Calculated properties

Sc5As4S (space group Immm) by r2SCAN, from the optical spectrum => intraband plasma frequency 3.51 eV
V7W (space group Im-3m) by r2SCAN, from the optical spectrum => intraband plasma frequency 5.86 eV
A15 Mo3Si (space group Pm-3n) by r2SCAN, from the optical spectrum => intraband plasma frequency 5.85 eV
ZnFe2 (space group I4/mmm) by r2SCAN+rVV10, from the optical spectrum => intraband plasma frequency 6.72 eV
SnCdSe (space group Cmme) by r2SCAN+rVV10, from the optical spectrum => intraband plasma frequency 4.21 eV
CuPdHf4 (space group P4/mmm) by r2SCAN, from the optical spectrum => intraband plasma frequency 3.60 eV
AuHf2Sb3 (space group P-4m2) by r2SCAN, from the optical spectrum => intraband plasma frequency 4.42 eV
VMo4Si3 (space group I4/mcm) by r2SCAN, from the optical spectrum => intraband plasma frequency 3.08 eV